DFT results

compound  space group  system  theory  mean electron effective mass [m_e]
CH3Br  Cmc21  -  r²SCAN-L  0.85
Ca3O9Ti2Zr  P-3m1  -  HSE06  0.61
N2Si  Pa-3  -  r²SCAN+rVV10  0.63
AlAsInP  P3m1  +3% uniaxial strain along [1-100], other dimensions held  r²SCAN+D3(BJ)  0.14
Bi2O6U  P-3m1  +3% biaxial strain in the (0001) plane  HISS  3.83
AsBeCaH  P3m1  on the lattice of CaBePH  HSEsol  0.50
Cl6NaSbSr  P312  -  LDA  1.07
BGaN2  P3m1  -2% biaxial strain in the (0001) plane  PBEsol  0.40